| formula | method | result |
|---|---|---|
| Al(SiH$_{3}$) + H$_{3}$Si–Br insertion reaction | MP2 (Psi4) | binding energy (BE) of the intermediate complex 20.16 kJ mol⁻¹ |
| Mo Σ27(552) grain boundary | r²SCAN (VASP, on a learned potential's structure, cutoff ev: 450, mesh ang: 45, semicore: True) | interfacial energy of the grain boundary 2.273 J/m^2 |
| oxygen on a monolayer of Re on Co on Ru(0001) | RPA (GPAW, free layers: 2, layers: 4, spin orbit: False) | differential O adsorption energy from 1/2 to 1 ML -3.33 eV |
| chemisorbed O on 1 ML Tc/Pd(111) strained by -3% | PET-MAD (a learned potential) | adsorption energy of atomic oxygen at 1/4 monolayer coverage -4.47 eV; differential O adsorption energy from 1/4 to 1/2 ML -4.22 eV; differential O adsorption energy from 1/2 to 1 ML -3.71 eV; perpendicular O vibrational frequency at 1/4 ML 492 cm⁻¹ |
| Si⁰ → Si³⁺ → O pathway for C diffusion at the Si(110)–SiO$_{2}$ interface (model H, entry 38, Si–Si = 2.33 Å, Si–O–Si = 137°) | HSE06 (VASP, on relaxed structures, arrangements: 3, mesh: 1, relaxer: hse06) | energy difference for the hop (final minus initial) 4.08 eV |
| Σ27(115) grain boundary in Cu with C at interstitial site 1 in a 2-fold supercell | r2SCAN | GB segregation energy E$_{seg}$ per defect -0.97 eV; grain boundary excess volume 0.292 Å |
| P migration along the Si²⁺–O–Si²⁺ path at the Si(001)/SiO$_{2}$ interface (model A, across 10, Si–O–Si angle of 139°) | HSE06 (CP2K, on relaxed structures) | formation energy with respect to the atom in crystalline silicon 2.37 eV |
| oxygen on a monolayer of Pd on Rh on Ru(0001) | BEEF-vdW (VASP, free layers: 2, k points: 12, layers: 4) | adsorption energy of atomic oxygen at 1/4 monolayer coverage -0.67 eV; ΔWF at 1/4 ML coverage 0.83 eV |